According to r2SCAN meta-GGA, B2 SiRu has an average DOS within approximately ±0.2 eV of the Fermi level of 0.107 states/eV per atom.
At the WC level, GeTiO3 in No. 221 (remark: doubtful) shows an electron band mass of 0.28 m_e.
According to DFT (PBEsol), KLaHfNbO6 in No. 216 (at 2.5 GPa) has a lattice parameter a of 8.053 angstrom, a mass density of 6.937 g/cm3 and an average nearest-neighbour interatomic distance of 2.164 angstrom.
According to r2SCAN meta-GGA, rammelsbergite (NiAs2) in Pnnm (+1.6% biaxial strain in the (001) plane) has a longest As–X distance (X = first-shell neighbor) of 2.470 angstrom and a strain along the (001) plane normal of -1.520 %.
At the DFT (PBE) level, Zn2HfSnO6 in No. 14 (+3% biaxial strain in the (010) plane, other dimensions held) shows a computed VBM–CBM gap of 1.98 eV.
According to DFT (PBEsol), TeSe in No. 123 (-1.5% uniaxial strain along [110]) has a wavenumber of the lowest-lying optical phonon at the Brillouin zone centre (negative if imaginary) of 88.19 cm^-1.
At the DFT (PBEsol) level, HfTa2WC4 in R3m shows a formation energy per atom of -0.59 eV atom⁻¹.
According to DFT (PBE), GeWO5 in Amm2 has a formation energy per atom of -1.70 eV atom⁻¹.